First-principles data

Formula & System & Method & Remark & Result \\
\hline
interstitial In atom in the vicinity of the a-HfO$_{2}$/a-In$_{3}$GaZn$_{2}$O$_{8}$ interface & 0.5 Å into the amorphous HfO2 from interface 1, bonded to 5 O at charge +3, bonded to 5 O + 1 Zn at charge +1 & HISS & one site in one model; a metastable level in HSE06; includes a wider rearrangement of the stack; the defect moves or rebonds away from this site; not converged with the cell's size; the same calculation in HSE06 missed its lab check & +2/+1 CTL referenced to the VBM of amorphous In$_{3}$GaZn$_{2}$O$_{8}$ 1.95 eV \\
nitrogen on the oxygen site with added hydrogen near the interface of a-Al$_{2}$O$_{3}$ on a-In$_{3}$GaZn$_{2}$O$_{8}$ & 0.1 Å into the amorphous In3GaZn2O8 from interface 1 & DFT (r2SCAN) & one site in one model; one charge is only metastable; the glass itself may hold the carrier; the same calculation in HSE06 missed its lab check & +1/0 CTL referenced to the VBM of amorphous In$_{3}$GaZn$_{2}$O$_{8}$ -0.37 eV \\